First-principles data

Crystal, Symmetry, System, Theory, Remark, Result
"amorphous mixed oxide of indium, gallium and zinc in the atomic proportions 10:1:1", -, "O atom (bonded to 4 In; 2.99 Å from the defect) at an O vacancy holding one H (charge +1; as H on metal; the missing O was bonded to 4 In; nearest metals In at 2.1 Å, In at 2.1 Å, In at 2.5 Å, In at 2.9 Å and Zn at 3.7 Å)", LAK on r2SCAN geometries, such values missed their lab check; a learned potential made the glass, ¹⁷O quadrupole coupling constant (C_Q) -1.97 MHz
F-43m AlSb containing 2.7×10²⁰ cm⁻³ of Zn_Al defects (1.56% of Al sites), -, "periodically arranged neutral impurities, cell dimensions from r2SCAN+rVV10 for the undoped crystal, no spin-orbit interaction", TASK on r2SCAN geometries, not checked against measurements, "scattering potential of the dopant for valence band holes (product of cell volume and r.m.s. matrix element, wave vector change 0.44 Å⁻¹, 0.16 eV from the band edge) 57 eV Å³"
Pb on W's site in free-standing monolayer 2H-WSe2, -, -, rev-vdW-DF2, such values missed their lab check, "(-1/-2) thermodynamic transition level above the valence band edge 1.67 eV; (-1/-2) thermodynamic transition level below the conduction band edge -0.07 eV; Fermi-level position of the -1/-2 charge-state transition, with the vacuum level as zero -3.64 eV"
wurtzite ZnO, "P63mc, hexagonal", "point defect Os_Zn, charge +1, spin 3/2, about Cs symmetry, nucleus: Zn with 4 O at 1.92 to 2.07 Å, 2.96 Å from the atom with the most spin, mean of 2 alike", HSE06, the ground state is unsure, C_Q(⁶⁷Zn) 27.5 MHz; nuclear quadrupole coupling asymmetry η 0.25; integrated spin magnetization in the atom's Voronoi volume 0.005 electrons; PAW-sphere s spin population of the atom 0.003 electrons; d-orbital spin population in the atom's PAW sphere 0.002 electrons
"HNMe2 adsorbed on AlN(0001), with OH on three in four of the top Al atoms and H2O on the rest", -, "coverage 1.00 per nm², reacted: C2H8N (with H from the surface, unbound)", HSE06-D3//r2SCAN+rVV10, "not checked against measurements; the slab has an unscreened polarization field; the surface is metastable, as it has a lower form; other products may be lower", adsorption energy of the reacted state relative to the gas-phase molecule (negative if exothermic) -1.12 eV
H-Ge(111) surface with each top Ge atom singly terminated, -, "etch step (*Ge)GeHCl2 + HCl(g) → *GeH + GeHCl3(g) (HCl breaking the last Ge-Ge back bond), simulation box with 1.25 nm² in-plane area", transition-state theory on HSE06-D3(BJ)//r2SCAN+rVV10, r2SCAN+rVV10 missed its lab check on barriers; a lower path may exist, log10 of the forward rate per vacant site (s⁻¹) from the gas at a reactant partial pressure of 1 Torr and 25 °C -26.2; log10 of the forward rate per vacant site (s⁻¹) from the gas at a reactant partial pressure of 1 Torr and 250 °C -13.7; log10 of the forward rate per vacant site (s⁻¹) from the gas at a reactant partial pressure of 1 Torr and 600 °C -6.9; log₁₀ of the surface reaction rate constant k (s⁻¹) from the adsorbed state at 25 °C -22.0; log₁₀ of the surface reaction rate constant k (s⁻¹) from the adsorbed state at 250 °C -7.9; log₁₀ of the surface reaction rate constant k (s⁻¹) from the adsorbed state at 600 °C -0.4
hydrogen interstitial (H_i) in a-In-Si-Zn-O with In:Si:Zn = 3:1:2, -, 145-atom model no. 2, HISS, a learned potential made the glass; not checked against measurements, "E_c − E(+1/-1) between the ground-state sites of the two charge states (q = -1: hydride only) -0.36 eV; CTL (+1/-1) depth from the CBM, most stable site at each charge -0.23 eV"
HfSiO4, "I41/amd, tetragonal", "F_O–La_Hf pair, charge -1, spin 1/2, about Cs symmetry, nucleus: Hf with 7 O at 2.07 to 2.22 Å and 1 F at 2.37 Å, 3.31 Å from the atom with the most spin", HSE06, this charge is never the stable one; the isotropic part lacks core polarization, hafnium-177 hyperfine interaction tensor eigenvalue closest to zero 11.8 MHz; ¹⁷⁷Hf A-tensor eigenvalue of intermediate magnitude 12.4 MHz; largest-magnitude principal value of the ¹⁷⁷Hf hyperfine tensor 15.6 MHz